According to PBEsol, Sc2Hg2Ag2TeS5 in P1, #1 has a me* of 0.27 m_e.

At the LDA level, Mg3CdTeSSe2 in Amm2, #38 shows a me* of 0.16 m_e.

According to PBEsol, ZnMg3Si2S8 in R-3m, #166 has a me* of 0.20 m_e.

According to AM05, half-Heusler PdTiGe has a me* of 1.13 m_e.

At the GLLB-SC level, Zn2CdS3 in P3m1, #156 ((11-20) plane strained biaxially by +2.4%, remaining dimensions unchanged) shows a me* of 0.18 m_e.

At the HSE06+D3(BJ) level, BiSbSTeSe in Cm, #8 shows a me* of 0.16 m_e.

According to PBEsol, IrTiP in F-43m, #216 has a me* of 0.55 m_e.

According to PBEsol, RaLi4Sb2 in R-3m, #166 has a me* of 0.33 m_e.